Computed values

According to PBEsol+DMFT, TiNiPt2Al2 in Pm has a largest local d moment surviving at long times in the paramagnet of 0.284 Bohr magnetons, a maximum short-time (τ = 0) d-shell moment of 1.612 Bohr magnetons and a mass enhancement m*/m of 1.227.

At the PBEsol+DMFT level, tetragonal Sc$_{3}$Rh$_{2}$Al in P4/mmm shows a largest local d moment surviving at long times in the paramagnet of 0.057 Bohr magnetons, a maximum short-time (τ = 0) d-shell moment of 1.194 Bohr magnetons and a mass enhancement m*/m of 1.050.

According to PBEsol+DMFT, the (001) face of monoclinic MnSbTe in P2$_{1}$/c (film thickness 8.9 Å) has a largest local d moment surviving at long times in the paramagnet of 3.264 Bohr magnetons and a maximum short-time (τ = 0) d-shell moment of 3.456 Bohr magnetons.

At the PBEsol+DMFT level, rhombohedral NiCu in R$\bar{3}$m shows a largest local d moment surviving at long times in the paramagnet of 0.282 Bohr magnetons, a maximum short-time (τ = 0) d-shell moment of 1.020 Bohr magnetons and a mass enhancement m*/m of 2.123.

According to PBEsol+DMFT, cubic Mn$_{2}$CoSn in F$\bar{4}$3m has a largest local d moment surviving at long times in the paramagnet of 3.095 Bohr magnetons and a maximum short-time (τ = 0) d-shell moment of 3.346 Bohr magnetons.

According to PBEsol+DMFT, the (110) face of tetragonal Mn$_{2}$AgAl$_{3}$ in P4/mmm (film thickness 7.8 Å) has a largest local d moment surviving at long times in the paramagnet of 3.324 Bohr magnetons and a maximum short-time (τ = 0) d-shell moment of 3.502 Bohr magnetons.

At the PBEsol+DMFT level, the $\mathrm{Pt_{Ni}}$ defect (site 2 of 3) in orthorhombic Ni$_{5}$Al in Cmmm (1/30 substitution) shows a largest local d moment surviving at long times in the paramagnet of 0.200 Bohr magnetons and a maximum short-time (τ = 0) d-shell moment of 1.022 Bohr magnetons.

According to PBEsol+DMFT, the (11$\bar{2}$0) face of rhombohedral LiRuO$_{3}$ in R$\bar{3}$c (film thickness 7.6 Å) has a largest local d moment surviving at long times in the paramagnet of 0.392 Bohr magnetons, a maximum short-time (τ = 0) d-shell moment of 1.672 Bohr magnetons and a mass enhancement m*/m of 1.389.

At the PBEsol+DMFT level, monoclinic titanium(III) chloride in C2/c shows a largest local d moment surviving at long times in the paramagnet of 0.948 Bohr magnetons and a maximum short-time (τ = 0) d-shell moment of 1.422 Bohr magnetons.

According to PBEsol+DMFT, the (010) face of orthorhombic ordered W$_{0.5}$Mo$_{0.5}$Ge$_{2}$ in Cmmm (film thickness 4.1 Å) has a largest local d moment surviving at long times in the paramagnet of 0.385 Bohr magnetons, a maximum short-time (τ = 0) d-shell moment of 1.807 Bohr magnetons and a mass enhancement m*/m of 1.099.

According to PBEsol+DMFT, the $\mathrm{V_{Ga}}^{0}$ defect (site 3 of 3) in orthorhombic YFe$_{6}$Ga$_{6}$ in Immm (26 atoms per supercell) has a largest local d moment surviving at long times in the paramagnet of 1.544 Bohr magnetons and a maximum short-time (τ = 0) d-shell moment of 2.214 Bohr magnetons.

According to PBEsol+DMFT, the (100) surface of LuVO3 in Pnma (5.5 Å film) has a largest local d moment surviving at long times in the paramagnet of 1.907 Bohr magnetons and a maximum short-time (τ = 0) d-shell moment of 2.139 Bohr magnetons.